Task: estimate the DFT-r2SCAN result for Ti4Pt4GeSi3 in I-42m.
Answer: formation energy -1.04 eV/atom